First-principles data

We ran r²SCAN on tetragonal (P42/nmc) HfO2 with Ti on 6.25% of the cation sites (clamped to the polar phase's (001) plane at -3% biaxial strain, in its own lowest orientation, one quasi-random Hf30Ti2O64 cell) (remark: not checked against measurements; the tetragonal cell is distorted, and is tetragonal only on average) and found that its orientationally averaged ε$_∞$ is 4.76.
We ran r²SCAN on tetragonal (P42/nmc) HfO2 with Ba on 6.25% of the cation sites and compensating vacancies on 3.12% of the O sites (stress-free, one quasi-random Hf30Ba2O62 cell) (remark: not checked against measurements; the tetragonal cell is distorted, and is tetragonal only on average) and found that its orientationally averaged ε$_∞$ is 4.64.